DFT results

WC (tungsten monocarbide) (space group P6̄m2, no. 187), C lattice sites left vacant at random, 11.8 per 100 lattice sites, or 24% of the C sites / DFT-PBEsol / density: 15.9 g/cm³ / volume change relative to the perfect crystal with the same number of lattice sites (uncertainty at least 0.5 percentage points): -2.2 %
solid Hf(hmds)2Cl2, molecular crystal, space group P212121, 4 formula units per primitive cell, hypothetical packing copied from the Ti analogue / rev-vdW-DF2 (remark: the real compound may be bridged, and far less volatile) / density: 1.549 g/cm³ / smallest unit cell dimension: 12.562 Å / median of the three unit-cell edge lengths: 13.250 Å / largest of the lattice parameters a, b and c: 14.690 Å
Sc-substituted m-phase Hf₀.₅Zr₀.₅O₂ (P21/c) with a Sc cation fraction of 6.25% and a compensating O-vacancy fraction of 1.56%, clamped to the polar phase's (111) plane at +2% biaxial strain, in its own lowest orientation, one quasi-random Hf15Zr15Sc2O63 cell / r2SCAN+rVV10 / density: 7.958 g/cm³ / effective frequency of the polar lattice vibrations: 341 1/cm
polar orthorhombic ZrO₂ (space group 29) with cation-site Gd at 6.25% and compensating O vacancies on 1.56% of the O sublattice, (111) film at +2% biaxial strain, one quasi-random Zr30Gd2O63 cell / r2SCAN+rVV10 / density: 5.990 g/cm³ / effective frequency of the polar lattice vibrations: 257 1/cm